Simulation summary

Compound	Theory	Remark	Result	observed
tetragonal AlInAs2(100) [zincblende (110)]/monoclinic As2Se3(010) stack	r²SCAN+rVV10 with HSE06 band edges	-	valence offset (film less substrate) 0.34 eV; conduction offset (film less substrate) -0.23 eV	-
F-43m CuCl(110) on I-42d CuGaSe2(110)	r²SCAN+rVV10 with dielectric-dependent hybrid r²SCAN band edges	this method missed its lab check	valence offset (film less substrate) -0.81 eV; conduction offset (film less substrate) 0.91 eV	-
orthorhombic AlGaN2(110) [wurtzite (10-10)]/tetragonal RbN3(100) stack	r²SCAN+rVV10 with HSE06 band edges	-	valence offset (film less substrate) 1.24 eV; conduction offset (film less substrate) 0.07 eV	-
cubic Mg2Ge(110)/tetragonal SnO2(110) stack	r²SCAN+rVV10 with HSE06 band edges	-	valence offset (film less substrate) 3.51 eV; conduction offset (film less substrate) 1.08 eV	-
P2/c InTaO4(110) on Pnma GdAlO3(100)	r²SCAN+rVV10 with HSE06 band edges	4f levels left out	valence offset (film less substrate) 0.55 eV; conduction offset (film less substrate) -0.93 eV	-
triclinic HfZrO4(001) [baddeleyite (001)]/orthorhombic Sr2Si(001) stack	r²SCAN+rVV10 with HSE06 band edges	-	valence offset (film less substrate) -4.14 eV; conduction offset (film less substrate) 0.43 eV	-
tetragonal AgAuF4(112)/orthorhombic YF3(101) stack	r²SCAN+rVV10 with HSE06 band edges	-	valence offset (film less substrate) 2.30 eV; conduction offset (film less substrate) -5.71 eV	-
hexagonal ZnO(11-20)/tetragonal ZnGeP2(100) stack	r²SCAN+rVV10 with HSE06 band edges	-	valence offset (film less substrate) -1.58 eV; conduction offset (film less substrate) -0.93 eV	-
F-43m InP(110) on F-43m CdS(110)	HSE06	-	valence offset (film less substrate) 0.92 eV	the interface of InP with CdS: valence band offset 0.77 eV (in size, (100) face, crystalline CdS on InP(100), photoemission)
monoclinic BiO2(100)/zinc-blende BN(110) stack	r²SCAN+rVV10 with HSE06 band edges	-	valence offset (film less substrate) 1.80 eV; conduction offset (film less substrate) -1.69 eV	-
orthorhombic InPO4(010)/orthorhombic Ca2SiO4(100) stack	r²SCAN+rVV10 with HSE06 band edges	-	valence offset (film less substrate) -1.19 eV; conduction offset (film less substrate) -2.59 eV	-
tetragonal BaSrTi2O6(110) [perovskite (100)]/tetragonal Cu2HgGeS4(001) stack	r²SCAN+rVV10 with HSE06 band edges	-	valence offset (film less substrate) -1.59 eV; conduction offset (film less substrate) 0.63 eV	-